[DFT (PBEsol)] Pb₅HgS₆ [C2/m, No. 12]: volume = 25 Å³ per atom
[MACE-MPA-0 (machine-learned potential)] NiPtSi₄ [P2₁2₁2, No. 18]: volume = 15 Å³ per atom